Calculated properties

At the r²SCAN level, an O atom (bonded to 1 In, 1 Ga and 1 Zn; 3.10 Å from the defect) at an O vacancy (charge +2; the missing O was bonded to 2 In and 2 Zn; nearest metals In at 2.0 Å, Zn at 2.4 Å, In at 2.5 Å, Zn at 3.2 Å and Zn at 3.3 Å) in amorphous In-Ga-Zn-O (In:Ga:Zn = 1:1:2) (remark: not checked against measurements; a learned potential made the glass; includes a lasting rearrangement of the glass; without the cell's charged background, about 0.2 eV higher per unit of positive charge; with the core hole its sign may differ) shows a ΔE_B(O 1s, initial state) with respect to the pristine-film O average of -0.06 eV and an O 1s BE shift (initial state only, same atom, defective minus pristine) of 0.16 eV. At the r²SCAN level, an O atom (bonded to 4 In; 3.91 Å from the defect) at interstitial H (charge -1; as a hydroxyl; nearest metals Ga at 2.5 Å, Ga at 2.5 Å, In at 2.5 Å, In at 2.6 Å and In at 2.7 Å) in amorphous In-Ga mixed oxide with a molar In-to-Ga ratio of 3:1 (remark: not checked against measurements; a learned potential made the glass; metals trap two of the electrons, and in HSE06 such forms are almost never as stable as charge +1; without the cell's charged background, about 0.2 eV higher per unit of positive charge; with the core hole its sign may differ) shows a ΔE_B(O 1s, initial state) with respect to the pristine-film O average of 0.19 eV and an O 1s BE shift (initial state only, same atom, defective minus pristine) of -0.07 eV. At the r²SCAN level, an O atom (bonded to 4 In; 3.99 Å from the defect) at an O vacancy (charge 0; the missing O was bonded to 3 In; nearest metals In at 1.5 Å, In at 1.8 Å, In at 3.0 Å, In at 3.6 Å and In at 3.7 Å) in amorphous In2O3 (a-In2O3) (remark: not checked against measurements; a learned potential made the glass; with the core hole its sign may differ) shows a ΔE_B(O 1s, initial state) with respect to the pristine-film O average of 0.10 eV and an O 1s BE shift (initial state only, same atom, defective minus pristine) of -0.18 eV. According to r²SCAN, an O atom (bonded to 1 In and 2 Ga; to 2 In and 2 Ga without the defect; 3.73 Å from the defect) at an O vacancy (charge +2; the missing O was bonded to 3 In and 1 Zn; nearest metals Zn at 1.7 Å, In at 2.2 Å, In at 2.3 Å, Ga at 3.1 Å and Ga at 3.3 Å) in amorphous InGaZnO4 (a-InGaZnO4) (remark: not checked against measurements; a learned potential made the glass; includes a lasting rearrangement of the glass; without the cell's charged background, about 0.2 eV higher per unit of positive charge; with the core hole its sign may differ) has a ΔE_B(O 1s, initial state) with respect to the pristine-film O average of 0.40 eV and an O 1s BE shift (initial state only, same atom, defective minus pristine) of -0.21 eV. According to r²SCAN, an O atom (bonded to 1 In, 1 Ga and 1 Zn; 3.29 Å from the defect) at interstitial H (charge +1; as a hydroxyl; nearest metals Ga at 2.4 Å, Zn at 2.5 Å, Ga at 3.1 Å, In at 3.2 Å and Zn at 3.7 Å) in amorphous In-Ga-Zn oxide (In:Ga:Zn = 3:2:1) (remark: not checked against measurements; a learned potential made the glass; without the cell's charged background, about 0.2 eV higher per unit of positive charge; with the core hole its sign may differ) has a ΔE_B(O 1s, initial state) with respect to the pristine-film O average of -0.70 eV and an O 1s BE shift (initial state only, same atom, defective minus pristine) of 0.11 eV. According to r²SCAN, an O atom (bonded to 1 In and 2 Ga; 3.87 Å from the defect) at interstitial H (charge -1; as H on metal; nearest metals Ga at 1.7 Å, Zn at 1.8 Å, Zn at 2.7 Å, Ga at 3.0 Å and Ga at 3.1 Å) in amorphous In-Ga-Zn-O (In:Ga:Zn = 2:2:1) (remark: not checked against measurements; a learned potential made the glass; usually not the lowest form at this charge; without the cell's charged background, about 0.2 eV higher per unit of positive charge; with the core hole its sign may differ) has a ΔE_B(O 1s, initial state) with respect to the pristine-film O average of 0.04 eV and an O 1s BE shift (initial state only, same atom, defective minus pristine) of -0.05 eV. At the r²SCAN level, an O atom (bonded to 2 In and 2 Zn; 2.91 Å from the defect) at interstitial H (charge -1; as H on metal; nearest metals Zn at 1.7 Å, Zn at 1.7 Å, Ga at 2.8 Å, Zn at 3.0 Å and In at 3.1 Å) in amorphous In-Ga-Zn-O (In:Ga:Zn = 5:1:6) (remark: not checked against measurements; a learned potential made the glass; usually not the lowest form at this charge; without the cell's charged background, about 0.2 eV higher per unit of positive charge; with the core hole its sign may differ) shows a ΔE_B(O 1s, initial state) with respect to the pristine-film O average of 0.06 eV and an O 1s BE shift (initial state only, same atom, defective minus pristine) of 0.22 eV. At the r²SCAN level, an O atom (bonded to 3 In and 1 Zn; 3.22 Å from the defect) at an O vacancy (charge 0; the missing O was bonded to 3 In and 1 Zn; nearest metals In at 1.2 Å, Zn at 2.1 Å, In at 2.3 Å, In at 3.1 Å and In at 3.2 Å) in amorphous In-Zn mixed oxide with a molar In-to-Zn ratio of 1:2 (remark: not checked against measurements; a learned potential made the glass; the structure isn't a minimum in HSE06; with the core hole its sign may differ) shows a ΔE_B(O 1s, initial state) with respect to the pristine-film O average of 0.52 eV and an O 1s BE shift (initial state only, same atom, defective minus pristine) of 0.24 eV. According to r²SCAN, an O atom (bonded to 3 Zn; to 4 Zn without the defect; 1.71 Å from the defect) at interstitial H (charge +1; as a hydroxyl; nearest metals Zn at 2.4 Å, Zn at 2.4 Å, Zn at 2.6 Å, Zn at 2.8 Å and Zn at 2.8 Å) in amorphous Ga-Zn mixed oxide with a molar Ga-to-Zn ratio of 1:5 (remark: not checked against measurements; a learned potential made the glass; includes a lasting rearrangement of the glass; without the cell's charged background, about 0.2 eV higher per unit of positive charge; with the core hole its sign may differ) has a ΔE_B(O 1s, initial state) with respect to the pristine-film O average of -0.09 eV and an O 1s BE shift (initial state only, same atom, defective minus pristine) of -0.18 eV. At the r²SCAN level, an O atom (neighbours Zn at 1.96 Å (which has 4 O), In at 2.10 Å (5 O), Ga at 2.14 Å (5 O), In at 2.16 Å (6 O)) in amorphous In-Ga-Zn-O (In:Ga:Zn = 1:2:1) (pristine, quenched model 2) (remark: not checked against measurements; a learned potential made the glass) shows a ΔE_B(O 1s, initial state) with respect to the pristine-film O average of 0.01 eV. According to r²SCAN, an O atom (bonded to 2 In and 2 Ga; 3.62 Å from the defect) at interstitial H (charge -1; as a hydroxyl; nearest metals Ga at 2.4 Å, Ga at 2.4 Å, Ga at 2.6 Å, In at 2.9 Å and In at 3.1 Å) in amorphous In-Ga oxide (In:Ga = 1:1) (remark: not checked against measurements; a learned potential made the glass; it may ionize in a larger cell; metals trap two of the electrons, and in HSE06 such forms are almost never as stable as charge +1; includes a lasting rearrangement of the glass; without the cell's charged background, about 0.2 eV higher per unit of positive charge; with the core hole its sign may differ) has a ΔE_B(O 1s, initial state) with respect to the pristine-film O average of 0.35 eV and an O 1s BE shift (initial state only, same atom, defective minus pristine) of -0.20 eV. At the r²SCAN level, an O atom (bonded to 3 In; 3.19 Å from the defect) at interstitial H (charge -1; as a hydroxyl; nearest metals Zn at 2.5 Å, In at 2.6 Å, In at 2.7 Å, In at 3.4 Å and In at 3.6 Å) in amorphous In-Ga-Zn-O (In:Ga:Zn = 10:1:1) (remark: not checked against measurements; a learned potential made the glass; it may ionize in a larger cell; metals trap two of the electrons, and in HSE06 such forms are almost never as stable as charge +1; includes a lasting rearrangement of the glass; without the cell's charged background, about 0.2 eV higher per unit of positive charge; with the core hole its sign may differ) shows a ΔE_B(O 1s, initial state) with respect to the pristine-film O average of -0.06 eV and an O 1s BE shift (initial state only, same atom, defective minus pristine) of -0.04 eV. At the r²SCAN level, an O atom (bonded to 3 In and 1 Ga; 3.23 Å from the defect) at interstitial H (charge +1; as a hydroxyl; nearest metals Zn at 2.4 Å, In at 2.5 Å, In at 2.8 Å, Ga at 2.9 Å and Zn at 2.9 Å) in amorphous In-Ga-Zn-O (In:Ga:Zn = 1:3:2) (remark: not checked against measurements; a learned potential made the glass; without the cell's charged background, about 0.2 eV higher per unit of positive charge; with the core hole its sign may differ) shows a ΔE_B(O 1s, initial state) with respect to the pristine-film O average of 0.19 eV and an O 1s BE shift (initial state only, same atom, defective minus pristine) of 0.15 eV. At the r²SCAN level, an O atom (bonded to 3 In; 3.11 Å from the defect) at an O vacancy (charge 0; the missing O was bonded to 3 In and 1 Ga; nearest metals Ga at 1.6 Å, In at 1.9 Å, In at 2.4 Å, In at 2.4 Å and Ga at 3.5 Å) in amorphous In-Ga-Zn-O (In:Ga:Zn = 2:1:2) (remark: not checked against measurements; a learned potential made the glass; with the core hole its sign may differ) shows a ΔE_B(O 1s, initial state) with respect to the pristine-film O average of -0.33 eV and an O 1s BE shift (initial state only, same atom, defective minus pristine) of -0.18 eV. At the r²SCAN level, an O atom (bonded to 2 In and 1 Ga; 2.53 Å from the defect) at an O vacancy holding one H (charge -1; as H on metal; the missing O was bonded to 3 In and 1 Ga; nearest metals In at 1.7 Å, Ga at 2.2 Å, In at 2.2 Å, Ga at 2.5 Å and Ga at 3.5 Å) in amorphous In-Ga oxide (In:Ga = 2:1) (remark: not checked against measurements; a learned potential made the glass; metals trap two of the electrons, and in HSE06 such forms are almost never as stable as charge +1; without the cell's charged background, about 0.2 eV higher per unit of positive charge; with the core hole its sign may differ) shows a ΔE_B(O 1s, initial state) with respect to the pristine-film O average of 0.04 eV and an O 1s BE shift (initial state only, same atom, defective minus pristine) of 0.62 eV. At the r²SCAN level, an O atom (bonded to 3 Ga; 2.43 Å from the defect) at interstitial H (charge -1; as H on metal; nearest metals Ga at 1.7 Å, Ga at 1.8 Å, Ga at 2.6 Å, Ga at 3.2 Å and Ga at 3.4 Å) in amorphous Ga2O3 (a-Ga2O3) (remark: not checked against measurements; a learned potential made the glass; usually not the lowest form at this charge; without the cell's charged background, about 0.2 eV higher per unit of positive charge; with the core hole its sign may differ) shows a ΔE_B(O 1s, initial state) with respect to the pristine-film O average of -0.36 eV and an O 1s BE shift (initial state only, same atom, defective minus pristine) of -0.33 eV. At the r²SCAN level, an O atom (bonded to 2 In and 1 Zn; 3.34 Å from the defect) at an O vacancy holding one H (charge +1; as H on metal; the missing O was bonded to 4 In; nearest metals In at 2.0 Å, In at 2.3 Å, In at 2.5 Å, In at 2.7 Å and In at 3.6 Å) in amorphous In-Ga-Zn oxide (In:Ga:Zn = 2:1:1) (remark: not checked against measurements; a learned potential made the glass; without the cell's charged background, about 0.2 eV higher per unit of positive charge; with the core hole its sign may differ) shows a ΔE_B(O 1s, initial state) with respect to the pristine-film O average of 0.00 eV and an O 1s BE shift (initial state only, same atom, defective minus pristine) of -0.04 eV. At the r²SCAN level, an O atom (bonded to 4 In; 2.63 Å from the defect) at interstitial H (charge +1; as a hydroxyl; nearest metals In at 2.4 Å, In at 2.8 Å, In at 2.8 Å, In at 2.9 Å and Ga at 3.0 Å) in amorphous In-Ga-Zn-O (In:Ga:Zn = 4:1:1) (remark: not checked against measurements; a learned potential made the glass; without the cell's charged background, about 0.2 eV higher per unit of positive charge; with the core hole its sign may differ) shows a ΔE_B(O 1s, initial state) with respect to the pristine-film O average of 0.18 eV and an O 1s BE shift (initial state only, same atom, defective minus pristine) of 0.15 eV. At the r²SCAN level, an O atom (bonded to 2 Ga and 2 Zn; 3.82 Å from the defect) at interstitial H (charge -1; as a hydroxyl; nearest metals Ga at 2.4 Å, Ga at 2.4 Å, Ga at 2.5 Å, Ga at 2.5 Å and Ga at 2.6 Å) in amorphous Ga-Zn mixed oxide with a molar Ga-to-Zn ratio of 2:1 (remark: not checked against measurements; a learned potential made the glass; metals trap two of the electrons, and in HSE06 such forms are almost never as stable as charge +1; without the cell's charged background, about 0.2 eV higher per unit of positive charge; with the core hole its sign may differ) shows a ΔE_B(O 1s, initial state) with respect to the pristine-film O average of 0.79 eV and an O 1s BE shift (initial state only, same atom, defective minus pristine) of -0.14 eV. According to r²SCAN, an O atom (bonded to 3 Ga; 3.28 Å from the defect) at interstitial H (charge -1; as H on metal; nearest metals Ga at 1.6 Å, In at 2.5 Å, Ga at 3.0 Å, Ga at 3.2 Å and Ga at 3.5 Å) in amorphous In-Ga mixed oxide with a molar In-to-Ga ratio of 1:5 (remark: not checked against measurements; a learned potential made the glass; usually not the lowest form at this charge; without the cell's charged background, about 0.2 eV higher per unit of positive charge; with the core hole its sign may differ) has a ΔE_B(O 1s, initial state) with respect to the pristine-film O average of -0.28 eV and an O 1s BE shift (initial state only, same atom, defective minus pristine) of 0.03 eV. According to r²SCAN, an O atom (bonded to 1 Ga and 3 Zn; 3.10 Å from the defect) at an O vacancy holding one H (charge +1; as H on metal; the missing O was bonded to 2 Ga and 1 Zn; nearest metals Ga at 1.7 Å, Zn at 2.9 Å, Ga at 3.0 Å, Zn at 3.4 Å and Zn at 3.4 Å) in amorphous Ga-Zn mixed oxide with a molar Ga-to-Zn ratio of 1:2 (remark: not checked against measurements; a learned potential made the glass; without the cell's charged background, about 0.2 eV higher per unit of positive charge; with the core hole its sign may differ) has a ΔE_B(O 1s, initial state) with respect to the pristine-film O average of 0.43 eV and an O 1s BE shift (initial state only, same atom, defective minus pristine) of -0.24 eV. According to r²SCAN, an O atom (bonded to 1 In and 2 Zn; 3.24 Å from the defect) at an O vacancy (charge +2; the missing O was bonded to 1 In, 1 Ga and 1 Zn; nearest metals In at 2.2 Å, Zn at 2.3 Å, Ga at 2.8 Å, Zn at 3.1 Å and Zn at 3.4 Å) in amorphous In-Ga-Zn oxide (In:Ga:Zn = 1:1:4) (remark: not checked against measurements; a learned potential made the glass; without the cell's charged background, about 0.2 eV higher per unit of positive charge; with the core hole its sign may differ) has a ΔE_B(O 1s, initial state) with respect to the pristine-film O average of 0.13 eV and an O 1s BE shift (initial state only, same atom, defective minus pristine) of 0.01 eV. At the r²SCAN level, an O atom (bonded to 1 In, 1 Ga and 1 Zn; 3.33 Å from the defect) at interstitial H (charge +1; as a hydroxyl; nearest metals Ga at 2.4 Å, Zn at 2.6 Å, Zn at 2.7 Å, Zn at 2.8 Å and Ga at 3.2 Å) in amorphous In-Ga-Zn-O (In:Ga:Zn = 1:3:6) (remark: not checked against measurements; a learned potential made the glass; without the cell's charged background, about 0.2 eV higher per unit of positive charge; with the core hole its sign may differ) shows a ΔE_B(O 1s, initial state) with respect to the pristine-film O average of -0.52 eV and an O 1s BE shift (initial state only, same atom, defective minus pristine) of -0.02 eV. At the r²SCAN level, an O atom (bonded to 1 In, 1 Ga and 1 Zn; 2.91 Å from the defect) at interstitial H (charge -1; as H on metal; nearest metals In at 1.8 Å, In at 2.2 Å, Ga at 2.9 Å, In at 3.0 Å and Zn at 3.7 Å) in amorphous In-Ga-Zn-O (In:Ga:Zn = 3:1:1) (remark: not checked against measurements; a learned potential made the glass; usually not the lowest form at this charge; includes a lasting rearrangement of the glass; without the cell's charged background, about 0.2 eV higher per unit of positive charge; with the core hole its sign may differ) shows a ΔE_B(O 1s, initial state) with respect to the pristine-film O average of -0.41 eV and an O 1s BE shift (initial state only, same atom, defective minus pristine) of -0.09 eV.